Compound	Space group	Case	Theory	Remark	Result
amorphous gallium-zinc oxide (1:5 Ga:Zn)	-	Zn atom (bonded to 5 O at 1.93 to 2.14 Å), undefected host, quenched structure no. 3	r²SCAN	such values missed their lab check; a learned potential made the glass	⁶⁷Zn NMR quadrupolar coupling parameter C_Q 6.6 MHz; asymmetry η_Q of the quadrupole coupling tensor 0.45
MoB	I41/amd	-	GGA-PBEsol	not checked against measurements	ballistic-limit conductance per cross-sectional area, current crossing the (001) plane 0.597 ×10¹⁵ S/m²; ballistic-limit conductance per cross-sectional area, current crossing the (100) plane 0.787 ×10¹⁵ S/m²; ballistic-limit conductance per cross-sectional area, current crossing the (110) plane 0.766 ×10¹⁵ S/m²; ballistic-limit conductance per cross-sectional area, current crossing the (101) plane 0.783 ×10¹⁵ S/m²; ballistic-limit conductance per cross-sectional area, current crossing the (111) plane 0.764 ×10¹⁵ S/m²; orientation-averaged ballistic conductance per unit area 0.728 ×10¹⁵ S/m²
amorphous multicomponent oxide with In, Ga and Zn cations in a mole ratio of 4:1:1	-	O atom (bonded to 1 In, 1 Ga and 1 Zn; to 2 In, 1 Ga and 1 Zn without the defect; 2.61 Å from the defect) at an O vacancy (charge +2; the missing O was bonded to 4 In; nearest metals In at 2.2 Å, In at 2.4 Å, In at 2.5 Å, In at 2.7 Å and In at 3.6 Å)	LAK on r2SCAN geometries	such values missed their lab check; a learned potential made the glass	C_Q (e²qQ/h) of ¹⁷O 2.67 MHz
wurtzite gallium(III) nitride	-	complex of Li incorporated on the Ga sublattice and the Be interstitial (Li_Ga–Be_i), net spin moment: 1 μB for charge +1, 0 μB for charge 0	HSE	it has rearranged away from the named sites; the same atoms are lower as another defect; such values missed their lab check	ħω_eff, charge state q = +1, along the +1/0 configuration coordinate 33 meV; Franck–Condon relaxation energy in charge state 0 after a vertical transition from charge state +1 0.70 eV; Huang–Rhys factor in charge state 0, starting from the geometry of charge state +1 17; ħω_eff, charge state q = 0, along the +1/0 configuration coordinate 36 meV; emission linewidth at 0 K for electron capture by the +1 charge state 0.43 eV
near-interface As dangling bond backed by Al, Ga and In (one each) in an Al2O3 on As-terminated In0.5Ga0.5As(001) stack	-	1.1 Å into the In0.5Ga0.5As from interface 1, the upper As-terminated (001) face of In0.5Ga0.5As against Al2O3, total charge 0, reaction: among the atoms of As-H + HF, a step that breaks As-H, Al-O and F-H and forms As-As, O-Al, O-Al, Al-O, Al-O and H-H	r²SCAN	one path at one site in one model; a more direct path may be much lower; an end point may not be fully relaxed; may include a change elsewhere in the stack; not checked against measurements	energy at the top of the reaction barrier, taking the isolated uncharged passivated site plus HF in vacuum as zero 0.22 eV
RuTi	Pm-3m	Zn migration by the vacancy mechanism, on Ti's site, paired with a vacancy of Ti	r²SCAN	not checked against measurements; may not be converged with the cell's size	solute–vacancy binding energy (positive = attractive) -0.25 eV
mixed H/Br-terminated Ge(100)-(2×1), made from the one-H-per-dimer-atom surface by replacing 0.8 H per nm² with Br	-	reaction H(surface) + 1/2 Br2(g) → Br(surface) + 1/2 H2(g), 1.28 nm² slab cell	RPBE//r2SCAN+rVV10	r2SCAN+rVV10 missed its lab check on metals	avg. reaction energy, zero to current coverage -1.21 eV
amorphous indium-gallium oxide (1:2 In:Ga)	-	O atom (bonded to 2 In and 1 Ga; 3.20 Å from the defect) at interstitial H (charge -1; as H on metal; nearest metals Ga at 1.7 Å, In at 1.9 Å, In at 2.4 Å, Ga at 2.9 Å and Ga at 3.4 Å)	HSE06 on r2SCAN geometries	such values missed their lab check; a learned potential made the glass; usually not the lowest form at this charge	C_Q (e²qQ/h) of ¹⁷O 4.08 MHz